## monoclinic HfO₂ in P2₁/c, substitutional barium on the hafnium site adjacent to substitutional lutetium on the hafnium site
hybrid DFT (HSE06) results
complex binding energy (energy released on pairing) for E_F = E_v + E_g/2: -0.32 eV
complex binding energy (energy released on pairing) for n-type limit, E_F = E_c: -0.32 eV